DFT results

crystal  space group  case  functional  remark  result
Co<sub>3</sub>S<sub>4</sub>  #141  neutral native cobalt interstitial (Co<sub>i</sub>), supercell of 28 atoms  r2SCAN meta-GGA  -  electronic DOS in a window of about ±0.4 eV centered on the Fermi energy 0.556 states/eV per atom
NiFe  R-3m  (10-10) surface, 3.6 Å film  PET-OMat-S (machine-learned potential)  -  surface energy σ 2.33 J/m2
Na<sub>4</sub>SnS<sub>4</sub>(001)  #114  13.9 Å slab  HSE06@PBE  -  ionization energy 6.66 eV
Mg2Cu  Fddd  (010) surface, 4.5 Å film  PET-MAD-S 1.6 (machine-learned potential)  -  surface energy σ 1.06 J/m2
YLuO<sub>3</sub>(11-20)  #156  7.2 Å slab  HSE06@PBE  -  electron affinity χ 1.45 eV
ordered Ga<sub>0.5</sub>Al<sub>0.5</sub>N(11-20)  #156  7.9 Å slab  DFT (PBEsol)  -  surface energy σ 2.13 J/m2
3R-MoSe<sub>2</sub>  -  freestanding sheet, N = 2 layers  HSEsol  doubtful  ionization energy 5.47 eV
CrTaO<sub>4</sub>(110)  #109  9.3 Å slab  PET-OMat-S (machine-learned potential)  -  surface energy σ 1.17 J/m2